Calculated properties

1. tetragonal ScV$_{2}$Ru$_{3}$ (space group P4/mmm, No. 123): DFT-r2SCAN bare plasma frequency ω$_{pl}$ 3.61 eV, v$_{F}$,rms 3.25 ×10⁵ m/s, product of electrical resistivity ρ and carrier mean free path λ 14.1 ×10⁻¹⁶ Ω m², minimum unscreened plasma frequency 2.30 eV, maximum plasma energy ħω_p 4.11 eV, ρ × λ (best axis) 10.9 ×10⁻¹⁶ Ω m²
2. monoclinic PdPt$_{3}$Au (space group C2/m, No. 12): DFT-r2SCAN bare plasma frequency ω$_{pl}$ 5.03 eV, v$_{F}$,rms 3.78 ×10⁵ m/s, product of electrical resistivity ρ and carrier mean free path λ 8.41 ×10⁻¹⁶ Ω m², minimum unscreened plasma frequency 3.44 eV, maximum plasma energy ħω_p 6.13 eV, ρ × λ (best axis) 5.99 ×10⁻¹⁶ Ω m²
3. monoclinic Sr$_{3}$NiC$_{4}$ (space group C2/m, No. 12): DFT-r2SCAN bare plasma frequency ω$_{pl}$ 2.61 eV, v$_{F}$,rms 3.62 ×10⁵ m/s, product of electrical resistivity ρ and carrier mean free path λ 28.4 ×10⁻¹⁶ Ω m², minimum unscreened plasma frequency 1.87 eV, maximum plasma energy ħω_p 2.96 eV, ρ × λ (best axis) 20.8 ×10⁻¹⁶ Ω m²
4. tetragonal LaZrIn$_{2}$ (space group P4/mmm, No. 123): DFT-r2SCAN bare plasma frequency ω$_{pl}$ 4.20 eV, v$_{F}$,rms 4.77 ×10⁵ m/s, product of electrical resistivity ρ and carrier mean free path λ 14.7 ×10⁻¹⁶ Ω m², minimum unscreened plasma frequency 3.09 eV, maximum plasma energy ħω_p 4.66 eV, ρ × λ (best axis) 12.2 ×10⁻¹⁶ Ω m²
5. orthorhombic Mg$_{5}$In$_{6}$Ga (space group Immm, No. 71): DFT-r2SCAN bare plasma frequency ω$_{pl}$ 7.57 eV, v$_{F}$,rms 11.8 ×10⁵ m/s, product of electrical resistivity ρ and carrier mean free path λ 10.5 ×10⁻¹⁶ Ω m², minimum unscreened plasma frequency 6.90 eV, maximum plasma energy ħω_p 7.96 eV, ρ × λ (best axis) 9.68 ×10⁻¹⁶ Ω m²
6. orthorhombic LaY$_{2}$PdPt$_{2}$Sn$_{3}$ (space group Amm2, No. 38): DFT-r2SCAN bare plasma frequency ω$_{pl}$ 2.87 eV, v$_{F}$,rms 4.78 ×10⁵ m/s, product of electrical resistivity ρ and carrier mean free path λ 29.2 ×10⁻¹⁶ Ω m², minimum unscreened plasma frequency 2.33 eV, maximum plasma energy ħω_p 3.54 eV, ρ × λ (best axis) 18.5 ×10⁻¹⁶ Ω m²
7. Hf5In4Al (space group P4/mmm): DFT-r2SCAN bare plasma frequency ω$_{pl}$ 4.78 eV, v$_{F}$,rms 5.80 ×10⁵ m/s, product of electrical resistivity ρ and carrier mean free path λ 13.1 ×10⁻¹⁶ Ω m², minimum unscreened plasma frequency 2.58 eV, maximum plasma energy ħω_p 5.56 eV, ρ × λ (best axis) 9.61 ×10⁻¹⁶ Ω m²
8. tetragonal HfMn$_{3}$Pt$_{12}$ (space group P4/mmm, No. 123): DFT-r2SCAN bare plasma frequency ω$_{pl}$ 4.24 eV, v$_{F}$,rms 3.89 ×10⁵ m/s, product of electrical resistivity ρ and carrier mean free path λ 12.2 ×10⁻¹⁶ Ω m², minimum unscreened plasma frequency 3.75 eV, maximum plasma energy ħω_p 4.47 eV, ρ × λ (best axis) 11.1 ×10⁻¹⁶ Ω m²
9. CaAuZn2Si (space group I4mm): DFT-r2SCAN bare plasma frequency ω$_{pl}$ 5.79 eV, v$_{F}$,rms 9.28 ×10⁵ m/s, product of electrical resistivity ρ and carrier mean free path λ 14.0 ×10⁻¹⁶ Ω m², minimum unscreened plasma frequency 4.97 eV, maximum plasma energy ħω_p 7.16 eV, ρ × λ (best axis) 10.4 ×10⁻¹⁶ Ω m²
10. monoclinic La$_{6}$Bi$_{3}$SbTe$_{2}$ (space group C2/m, No. 12): r2SCAN+rVV10 bare plasma frequency ω$_{pl}$ 3.27 eV, v$_{F}$,rms 6.30 ×10⁵ m/s, product of electrical resistivity ρ and carrier mean free path λ 29.4 ×10⁻¹⁶ Ω m², minimum unscreened plasma frequency 3.21 eV, maximum plasma energy ħω_p 3.31 eV, ρ × λ (best axis) 28.6 ×10⁻¹⁶ Ω m²
11. rhombohedral Ba$_{4}$NiFe$_{3}$O$_{12}$ (space group R$\bar{3}$m, No. 166): r2SCAN+U bare plasma frequency ω$_{pl}$ 0.86 eV, v$_{F}$,rms 1.64 ×10⁵ m/s, product of electrical resistivity ρ and carrier mean free path λ 114 ×10⁻¹⁶ Ω m², minimum unscreened plasma frequency 0.71 eV, maximum plasma energy ħω_p 0.93 eV, ρ × λ (best axis) 104 ×10⁻¹⁶ Ω m²
12. monoclinic Cr$_{4}$Mn$_{2}$Ga$_{3}$C$_{3}$ (space group C2/c, No. 15): DFT-r2SCAN bare plasma frequency ω$_{pl}$ 1.59 eV, v$_{F}$,rms 1.88 ×10⁵ m/s, product of electrical resistivity ρ and carrier mean free path λ 41.4 ×10⁻¹⁶ Ω m², minimum unscreened plasma frequency 0.67 eV, maximum plasma energy ħω_p 1.92 eV, ρ × λ (best axis) 29.6 ×10⁻¹⁶ Ω m²
13. VCrMnSi (space group F-43m): DFT-r2SCAN bare plasma frequency ω$_{pl}$ 3.03 eV, v$_{F}$,rms 2.82 ×10⁵ m/s, product of electrical resistivity ρ and carrier mean free path λ 15.8 ×10⁻¹⁶ Ω m², transport spin polarisation -100 %
14. tetragonal Ba$_{4}$Sr$_{3}$Zn (space group P4/mmm, No. 123): DFT-r2SCAN bare plasma frequency ω$_{pl}$ 2.01 eV, v$_{F}$,rms 3.50 ×10⁵ m/s, product of electrical resistivity ρ and carrier mean free path λ 46.4 ×10⁻¹⁶ Ω m², minimum unscreened plasma frequency 0.94 eV, maximum plasma energy ħω_p 2.37 eV, ρ × λ (best axis) 33.8 ×10⁻¹⁶ Ω m²
15. tetragonal Sr$_{2}$Ag$_{2}$In (space group P4/mbm, No. 127): DFT-r2SCAN bare plasma frequency ω$_{pl}$ 4.21 eV, v$_{F}$,rms 5.71 ×10⁵ m/s, product of electrical resistivity ρ and carrier mean free path λ 17.6 ×10⁻¹⁶ Ω m², minimum unscreened plasma frequency 4.12 eV, maximum plasma energy ħω_p 4.38 eV, ρ × λ (best axis) 15.9 ×10⁻¹⁶ Ω m²
16. LuNi5 (space group P6/mmm): DFT-r2SCAN bare plasma frequency ω$_{pl}$ 4.55 eV, v$_{F}$,rms 3.78 ×10⁵ m/s, product of electrical resistivity ρ and carrier mean free path λ 10.2 ×10⁻¹⁶ Ω m², minimum unscreened plasma frequency 4.40 eV, maximum plasma energy ħω_p 4.84 eV, ρ × λ (best axis) 8.55 ×10⁻¹⁶ Ω m²
17. tetragonal CrMnCo$_{2}$ (space group I4/mmm, No. 139): DFT-r2SCAN bare plasma frequency ω$_{pl}$ 3.06 eV, v$_{F}$,rms 2.45 ×10⁵ m/s, product of electrical resistivity ρ and carrier mean free path λ 14.2 ×10⁻¹⁶ Ω m², minimum unscreened plasma frequency 1.44 eV, maximum plasma energy ħω_p 3.60 eV, ρ × λ (best axis) 10.4 ×10⁻¹⁶ Ω m²
18. tetragonal ordered Hf$_{0.5}$Zr$_{0.5}$Zn (space group P4/mmm, No. 123): DFT-r2SCAN bare plasma frequency ω$_{pl}$ 2.18 eV, v$_{F}$,rms 4.32 ×10⁵ m/s, product of electrical resistivity ρ and carrier mean free path λ 46.5 ×10⁻¹⁶ Ω m², minimum unscreened plasma frequency 2.09 eV, maximum plasma energy ħω_p 2.23 eV, ρ × λ (best axis) 44.7 ×10⁻¹⁶ Ω m²
19. ScPd4Al3 (space group R-3m): DFT-r2SCAN bare plasma frequency ω$_{pl}$ 5.97 eV, v$_{F}$,rms 7.44 ×10⁵ m/s, product of electrical resistivity ρ and carrier mean free path λ 10.5 ×10⁻¹⁶ Ω m², minimum unscreened plasma frequency 5.74 eV, maximum plasma energy ħω_p 6.08 eV, ρ × λ (best axis) 10.1 ×10⁻¹⁶ Ω m²
20. RhPd2Be3 (space group P4/mmm): DFT-r2SCAN bare plasma frequency ω$_{pl}$ 5.99 eV, v$_{F}$,rms 10.7 ×10⁵ m/s, product of electrical resistivity ρ and carrier mean free path λ 15.1 ×10⁻¹⁶ Ω m², minimum unscreened plasma frequency 5.82 eV, maximum plasma energy ħω_p 6.07 eV, ρ × λ (best axis) 14.8 ×10⁻¹⁶ Ω m²
21. tetragonal Sc$_{2}$Pd$_{8}$Te (space group P4/mmm, No. 123): DFT-r2SCAN bare plasma frequency ω$_{pl}$ 3.15 eV, v$_{F}$,rms 4.98 ×10⁵ m/s, product of electrical resistivity ρ and carrier mean free path λ 27.7 ×10⁻¹⁶ Ω m², minimum unscreened plasma frequency 2.94 eV, maximum plasma energy ħω_p 3.53 eV, ρ × λ (best axis) 26.7 ×10⁻¹⁶ Ω m²
22. tetragonal Zr$_{3}$Ir (space group I$\bar{4}$2m, No. 121): DFT-r2SCAN bare plasma frequency ω$_{pl}$ 2.03 eV, v$_{F}$,rms 1.83 ×10⁵ m/s, product of electrical resistivity ρ and carrier mean free path λ 23.6 ×10⁻¹⁶ Ω m², minimum unscreened plasma frequency 1.93 eV, maximum plasma energy ħω_p 2.20 eV, ρ × λ (best axis) 19.8 ×10⁻¹⁶ Ω m²
23. monoclinic Ti$_{3}$TaN (space group C2/m, No. 12): DFT-r2SCAN bare plasma frequency ω$_{pl}$ 2.12 eV, v$_{F}$,rms 2.07 ×10⁵ m/s, product of electrical resistivity ρ and carrier mean free path λ 24.5 ×10⁻¹⁶ Ω m², minimum unscreened plasma frequency 1.58 eV, maximum plasma energy ħω_p 2.42 eV, ρ × λ (best axis) 19.9 ×10⁻¹⁶ Ω m²
24. tetragonal CaYPt$_{2}$ (space group P4/mmm, No. 123): DFT-r2SCAN bare plasma frequency ω$_{pl}$ 6.15 eV, v$_{F}$,rms 8.77 ×10⁵ m/s, product of electrical resistivity ρ and carrier mean free path λ 11.8 ×10⁻¹⁶ Ω m², minimum unscreened plasma frequency 6.12 eV, maximum plasma energy ħω_p 6.21 eV, ρ × λ (best axis) 11.4 ×10⁻¹⁶ Ω m²
25. monoclinic MnSiB (space group P2$_{1}$/m, No. 11): DFT-r2SCAN bare plasma frequency ω$_{pl}$ 1.22 eV, v$_{F}$,rms 2.39 ×10⁵ m/s, product of electrical resistivity ρ and carrier mean free path λ 83.1 ×10⁻¹⁶ Ω m², minimum unscreened plasma frequency 0.82 eV, maximum plasma energy ħω_p 1.54 eV, ρ × λ (best axis) 53.9 ×10⁻¹⁶ Ω m²
26. cubic VFeNiGa (space group F$\bar{4}$3m, No. 216): DFT-r2SCAN bare plasma frequency ω$_{pl}$ 3.23 eV, v$_{F}$,rms 2.75 ×10⁵ m/s, product of electrical resistivity ρ and carrier mean free path λ 13.4 ×10⁻¹⁶ Ω m²
27. Li₂USe₃ (space group C2/m): DFT-r2SCAN bare plasma frequency ω$_{pl}$ 0.49 eV, v$_{F}$,rms 1.25 ×10⁵ m/s, product of electrical resistivity ρ and carrier mean free path λ 282 ×10⁻¹⁶ Ω m², minimum unscreened plasma frequency 0.20 eV, maximum plasma energy ħω_p 0.74 eV, ρ × λ (best axis) 134 ×10⁻¹⁶ Ω m²
28. tetragonal NbMnPd$_{14}$ (space group P4/mmm, No. 123): DFT-r2SCAN bare plasma frequency ω$_{pl}$ 3.87 eV, v$_{F}$,rms 3.12 ×10⁵ m/s, product of electrical resistivity ρ and carrier mean free path λ 13.0 ×10⁻¹⁶ Ω m², minimum unscreened plasma frequency 3.39 eV, maximum plasma energy ħω_p 4.09 eV, ρ × λ (best axis) 12.0 ×10⁻¹⁶ Ω m²
29. tetragonal Ti$_{2}$Ir$_{5}$AlB$_{2}$ (space group P4/mbm, No. 127): DFT-r2SCAN bare plasma frequency ω$_{pl}$ 3.15 eV, v$_{F}$,rms 3.50 ×10⁵ m/s, product of electrical resistivity ρ and carrier mean free path λ 18.2 ×10⁻¹⁶ Ω m², minimum unscreened plasma frequency 0.92 eV, maximum plasma energy ħω_p 5.29 eV, ρ × λ (best axis) 6.54 ×10⁻¹⁶ Ω m²
30. hexagonal SrLaSn (space group P6$_{3}$/mmc, No. 194): DFT-r2SCAN bare plasma frequency ω$_{pl}$ 3.27 eV, v$_{F}$,rms 4.23 ×10⁵ m/s, product of electrical resistivity ρ and carrier mean free path λ 20.3 ×10⁻¹⁶ Ω m², minimum unscreened plasma frequency 2.66 eV, maximum plasma energy ħω_p 4.24 eV, ρ × λ (best axis) 11.9 ×10⁻¹⁶ Ω m²
31. Ca2AuSn (space group Amm2): DFT-r2SCAN bare plasma frequency ω$_{pl}$ 3.30 eV, v$_{F}$,rms 5.74 ×10⁵ m/s, product of electrical resistivity ρ and carrier mean free path λ 29.3 ×10⁻¹⁶ Ω m², minimum unscreened plasma frequency 2.04 eV, maximum plasma energy ħω_p 4.91 eV, ρ × λ (best axis) 16.3 ×10⁻¹⁶ Ω m²
32. tetragonal La$_{2}$YIr$_{4}$Ge$_{3}$ (space group P$\bar{4}$m2, No. 115): DFT-r2SCAN bare plasma frequency ω$_{pl}$ 3.19 eV, v$_{F}$,rms 4.10 ×10⁵ m/s, product of electrical resistivity ρ and carrier mean free path λ 20.5 ×10⁻¹⁶ Ω m², minimum unscreened plasma frequency 3.07 eV, maximum plasma energy ħω_p 3.25 eV, ρ × λ (best axis) 18.8 ×10⁻¹⁶ Ω m²